HSE gives TaNi2Te2 (Pnma) (structure optimized with r2SCAN, axes chosen so that c > a > b) (remark: without dispersion, so weakly bound layers or chains may lie too far apart) an average carrier speed at the Fermi level of 5.41 ×10⁵ m/s.
LAK gives H-phase Ti2AlC (r2SCAN-optimized geometry) an average carrier speed at the Fermi level of 5.54 ×10⁵ m/s.
r2SCAN + SOC predicts that SrHg (Pm-3m) (r2SCAN-optimized geometry) has an average carrier speed at the Fermi level of 7.44 ×10⁵ m/s.
r2SCAN + SOC predicts that Zr3AlN (Cmcm) (relaxed using the r2SCAN functional, a the shortest axis and b the longest) has an average carrier speed at the Fermi level of 4.46 ×10⁵ m/s.
r²SCAN gives Sc3Rh5B2 (P4/mbm) (r2SCAN-optimized geometry) an average carrier speed at the Fermi level of 4.87 ×10⁵ m/s.
r2SCAN + SOC predicts that LaRuSi (P4/nmm) (r2SCAN-optimized geometry) has an average carrier speed at the Fermi level of 3.80 ×10⁵ m/s.
LAK predicts that B2 ScPd (r2SCAN-optimized geometry) has an average carrier speed at the Fermi level of 7.49 ×10⁵ m/s.
LAK predicts that YRhSi (Pnma) (structure optimized with r2SCAN, axes chosen so that c > a > b) has an average carrier speed at the Fermi level of 4.02 ×10⁵ m/s.
r2SCAN + SOC gives rock-salt SnAs (Fm-3m) (r2SCAN-optimized geometry) an average carrier speed at the Fermi level of 15.1 ×10⁵ m/s.
r2SCAN + SOC gives ZrB12 (Fm-3m) (r2SCAN-optimized geometry) an average carrier speed at the Fermi level of 11.8 ×10⁵ m/s.
r²SCAN predicts that ScPtP (Pnma) (r2SCAN structure, axes b < a < c) (remark: its Fermi surface is small, so slight doping could change this greatly) has an average carrier speed at the Fermi level of 3.95 ×10⁵ m/s.
HSE predicts that AuTlSb (Pna2_1) (geometry optimized at the r²SCAN level, axis convention c < a < b) (remark: without dispersion, so weakly bound layers or chains may lie too far apart) has an average carrier speed at the Fermi level of 5.90 ×10⁵ m/s.
HSE predicts that BaPtIn2 (Cmcm) (r2SCAN structure, axes a < c < b) has an average carrier speed at the Fermi level of 7.17 ×10⁵ m/s.
HSE gives ScRhGe (Pnma) (structure optimized with r2SCAN, axes chosen so that c > a > b) an average carrier speed at the Fermi level of 4.18 ×10⁵ m/s.
r2SCAN + SOC predicts that Ni2ZrAl (Fm-3m) (r2SCAN structure) (remark: the lattice has imaginary phonons at 295 K in one or more functionals) has an average carrier speed at the Fermi level of 3.95 ×10⁵ m/s.
r2SCAN + SOC predicts that LuPt (Pnma) (crystal structure from r²SCAN, cell edges b, c, a in order of increasing length) has an average carrier speed at the Fermi level of 5.03 ×10⁵ m/s.